[r2SCAN with HSE06 band edges] Ir2P on AlN(10-10) (remark: this method failed its lab check): n-type barrier height = 2.14 eV, p-type barrier height = 3.46 eV
[r2SCAN+rVV10 with HSE06 band edges] BiGaO3 (010) on a SnNb2O6 (100) substrate: VBO (BiGaO3 − SnNb2O6) = -0.99 eV, CBO (BiGaO3 − SnNb2O6) = -0.53 eV
[r²SCAN] 4H-SiC (0001) contacted by ZrRu2: interfacial energy = 0.58 J m⁻²
[r2SCAN+rVV10 with HSE06 band edges] InP (110) on an AlGaAs2 (112) [zincblende (110)] substrate, fit 2 (remark: not checked against measurements): VBO (InP − AlGaAs2) = -0.15 eV, CBO (InP − AlGaAs2) = -0.51 eV
[r2SCAN with HSE06 band edges] 4H-SiC (000-1) contacted by Ni3Ge (remark: this method failed its lab check): n-type barrier height = 0.98 eV, p-type barrier height = 2.15 eV
[r2SCAN+rVV10 with HSE06 band edges] P212121 KAs(001) on I41/amd ScVO4(100): VBO (KAs − ScVO4) = 3.71 eV, CBO (KAs − ScVO4) = 0.92 eV
[r²SCAN] Ni on H-terminated diamond(001): interfacial energy = 2.69 J m⁻²
[r2SCAN+rVV10] Y2SiO5 (11-1) with an As2Te3 (100) overlayer: work of separation = 0.34 J m⁻², minimum interfacial distance = 2.73 Å, interfacial dipole = 0.34 eV
[r2SCAN+rVV10] Cr (110) on top of anti-anatase-type Mo2N (001): interface distance d_int = 1.95 Å
[r2SCAN+rVV10] GdScO3 (110) with a Ta2N (10-10) overlayer: minimum interfacial distance = 1.96 Å, interfacial dipole = 1.38 eV
[r²SCAN] Ti3Co gate electrode on a-ZrO2 (remark: a learned potential made the glass; this method failed a lab check: effective work function on HfO₂): effective metal work function = 3.698 eV
[r2SCAN with hybrid band edges] a-Al0.7Si0.3O1.65/GaN interface (remark: a learned potential made the glass): VBO (GaN − Al0.7Si0.3O1.65) = 1.385 eV
[r²SCAN] amorphous SiZrO4 on monolayer MoTe2 (remark: a learned potential made the glass; this method failed its lab check): insulator density = 3.390 g cm⁻³, gate dielectric optical permittivity ε_opt = 2.972
[HSE06+SOC] interface of CdS1−xTex (x = 0.1875) with Zn0.25Cd0.75S0.375Se0.625 grown on ZnTe(001): CBO (Zn0.25Cd0.75S0.375Se0.625 − CdS0.8125Te0.1875) = 0.009 eV, VBO (CdS0.8125Te0.1875 − Zn0.25Cd0.75S0.375Se0.625) = 0.111 eV, computed E_g(CdS0.8125Te0.1875) = 1.494 eV, computed E_g(Zn0.25Cd0.75S0.375Se0.625) = 1.614 eV
[r2SCAN+rVV10] cubic ZrO2 (110) with a TaON (100) overlayer: work of separation = 1.79 J m⁻², minimum interfacial distance = 1.79 Å, interfacial dipole = 0.78 eV
[r2SCAN+rVV10] AgIn5Se8 (001) with a BaNbO3 (100) overlayer (remark: this method failed a lab check: work of separation): work of separation = 1.07 J m⁻²
[r²SCAN] Pt dopant on the interfacial Ni site of the NiGe(010)/Ge(001) contact, 0.78×10¹⁴ per cm² (remark: the Fermi level reaches a band edge; an idealized interface; this method failed its lab check): ΔΦ_Bn (doped − undoped) = -0.01 eV
[r2SCAN+rVV10] Tm2O2S (01-11) with a hexagonal CdSe (11-20) overlayer: work of separation = 0.45 J m⁻², minimum interfacial distance = 2.32 Å, interfacial dipole = 0.58 eV
[r2SCAN+rVV10 with HSE06 band edges] Si (111) on a TeO3 (10-11) substrate: VBO (Si − TeO3) = 2.49 eV, CBO (Si − TeO3) = 0.46 eV
[r2SCAN with hybrid band edges] a-Hf0.5Si0.5O1.22N0.52/4H-SiC interface (remark: a learned potential made the glass): VBO (4H-SiC − Hf0.5Si0.5O1.22N0.52) = 1.347 eV
[r2SCAN with HSE06 band edges] CdZnTe2 (001) contacted by Sb (remark: this method failed a lab check: a barrier's change between two contacts on one III–V crystal; this method failed a lab check: a barrier's change between two nitrides or other such compounds on Si or Ge): n-type barrier height = 1.17 eV, p-type barrier height = 0.31 eV
[r2SCAN+rVV10 with dielectric-dependent hybrid r2SCAN band edges] ZnSnSb2 (110) on an AgAlTe2 (110) substrate (remark: not checked against measurements): VBO (ZnSnSb2 − AgAlTe2) = 1.02 eV, CBO (ZnSnSb2 − AgAlTe2) = -0.94 eV
[r2SCAN+rVV10] NaH (100) with a NbRu (101) overlayer: minimum interfacial distance = 1.94 Å, interfacial dipole = 2.97 eV
[r2SCAN+rVV10 with HSE06 band edges] NiGe (011)/Li2CN2 (101) interface (remark: this method failed a lab check: a barrier's change between two metals on one substrate): n-type barrier height = 2.50 eV, p-type barrier height = 2.42 eV
[r2SCAN with HSE06 band edges] ZnSe (110) contacted by ErS (remark: this method failed its lab check; 4f levels left out): n-type barrier height = 0.25 eV, p-type barrier height = 2.04 eV
[HSE06 with r2SCAN's spin-orbit shift] 2D heterostructure WSTe/WSeS: computed E_g(WSeS) = 1.904 eV, computed E_g(WSTe) = 1.649 eV
[r2SCAN+rVV10] Ag (001) on top of rock salt-type NaF (110) (remark: this method failed a lab check: a work of adhesion's change between two substrates): work of separation = 0.49 J m⁻², work of adhesion (capped at twice the metal surface energy) = 0.49 J m⁻², contact angle = 129 deg
[r2SCAN+rVV10] monolayer arsenene on Cu(111): ideal work of separation (unrelaxed) = 1.229 J m⁻², vertical distance between the monolayer and the surface = 2.285 Å, contact work function = 4.955 eV, VL shift on addition of the two-dimensional layer = -0.605 eV
[r2SCAN+rVV10] Ia-3 La2O3(110) on Im-3m Mo(110) (remark: this method missed its lab check): electronic contribution to the film's out-of-plane dielectric constant = 4.04
[r2SCAN with HSE06 band edges] Ga2AsSb (001) contacted by MoSi2 (remark: this method failed a lab check: a barrier's change between two contacts on one III–V crystal; this method failed a lab check: a barrier's change between two nitrides or other such compounds on Si or Ge): n-type barrier height = 0.22 eV, p-type barrier height = 0.19 eV
[a dielectric-dependent hybrid+SOC] interface of YGaxSc1−xO3 (x = 0.75) with LaAlxGa1−xO3 (x = 0.75) grown on YGa0.75Sc0.25O3(001): VBO (YGa0.75Sc0.25O3 − LaAl0.75Ga0.25O3) = -0.137 eV, computed E_g(YGa0.75Sc0.25O3) = 6.809 eV, computed E_g(LaAl0.75Ga0.25O3) = 6.017 eV
[r2SCAN+rVV10 with HSE06 band edges] 2D heterostructure MoxW1−xS2 (x = 0.25)/WSTe (remark: this method failed a lab check: barrier for holes): VBO (WSTe − Mo0.25W0.75S2) = 1.294 eV